Calculated properties

According to HSE06 ΔSCF on r²SCAN geometries, a Zn atom (neighbours O at 1.90, 1.97, 1.99 and 2.02 Å; nearest metal Zn at 2.78 Å; 2.25 Å from the defect) at an O vacancy (charge +2; the missing O was bonded to 3 In and 1 Zn; nearest metals In at 2.1 Å, In at 2.2 Å, Zn at 2.3 Å, In at 2.7 Å and Zn at 3.2 Å) in amorphous In-Zn oxide (In:Zn = 2:1) (remark: not checked against measurements; a learned potential made the glass; includes a lasting rearrangement of the glass; without the cell's charged background, about 0.2 eV higher per unit of positive charge) has a core-level Zn 2p binding-energy shift (relative to its element's mean in the defect-free film) of -0.18 eV.
According to DFT-PBEsol, a superlattice built from repeated rutile TiO2/SnO2 (110) bilayers (1 and 3 cation planes in turn, stress-free, space group Pm, the ideal rutile cell's axes a ≤ b, single domain at 0 K and fixed strain) (remark: the same calculation in r2SCAN+rVV10 missed its lab check; undoped rutile TiO2 comes out much too soft) has a mean static permittivity of 26.3, a static permittivity normal to the layers of 17.1, a static permittivity along a of 17.7, a static permittivity along b of 17.7 and a static permittivity along c of 43.5.